## monoclinic SnSi7Ge8 (space group Cm), (100) biaxial strain, ε = -2.4%
GFN1-xTB (tight binding) results
E_strain: 13.60 meV atom⁻¹
average in-plane stress (tensile positive): -3.955 GPa

## WMo2 (space group Fmmm), -1% uniaxial strain along [001]
PBEsol results
maximum first-shell bond length around tungsten: 2.728 Å
mean ε_trans: 0.323 %

## tetragonal TiNbN2 (space group P4/mmm)
optB88-vdW results
average volume per atom: 10.4 Å³/atom

## trigonal Pb3HfZrNbO9 (space group P3m1)
PBEsol results
remark: doubtful
electronic density of states near the Fermi level (within about 0.4 eV): 0.266 states/eV per atom

## rhombohedral Sc2RuFeO6 (space group R3)
PBE results
largest single-site spin moment (m_max): 3.449 Bohr magnetons

## trigonal ZrSiC2 (space group P3m1), (0001) biaxial strain, ε = +0.8%
PBEsol results
remark: doubtful
orientationally averaged electronic relative permittivity εr,∞: 15.31
zero-frequency electronic refractive index (directional average): 3.913

## NaPbAs (space group P4/nmm)
PBE+D3(BJ) results
electronic density of states near the Fermi level (within about 0.2 eV): 0.311 states/eV per atom

## monoclinic HfZrGe2O8 (space group Cm), using the HfZrTi2O8 cell parameters
HSEsol results
calculated band gap: 5.12 eV

## Sn4S5Se3 (space group Cm), Cm order with 33% unlike pairs
PBE+D3(BJ) results
formation enthalpy: -0.46 eV/atom

## trigonal Ti2W2AlC3 (space group P3m1), uniaxial strain ∥ [0001]: -1%
r2SCAN results
length of lattice vector a: 3.054 Å
lattice constant c: 23.48 Å
mass per unit volume: 9.217 g/cc
mean nearest-neighbor separation: 2.207 Å
shortest C nearest-neighbour distance: 2.072 Å
maximum first-shell bond length around carbon: 2.219 Å

## trigonal NaGe2 (space group P-3m1), using the SrGe2 cell parameters
r2SCAN results
electronic density of states near the Fermi level (within about 0.2 eV): 0.429 states/eV per atom
average band velocity magnitude at EF: 5.075 10⁵ m/s

## TiNbSi2 (space group Cmmm), -2.4% biaxial strain in the (001) plane
PBEsol results
length of lattice vector a: 3.450 Å
lattice constant b: 4.377 Å
lattice constant c: 7.703 Å
mass per unit volume: 5.623 g/cc
mean nearest-neighbor separation: 2.566 Å
shortest Si nearest-neighbour distance: 2.547 Å